compound & space group & theory & ħω_p (Drude) [eV] \\
\hline
Mg2Rh4GaGe & P4/mmm, tetragonal & r²SCAN, from the optical spectrum & 4.61 \\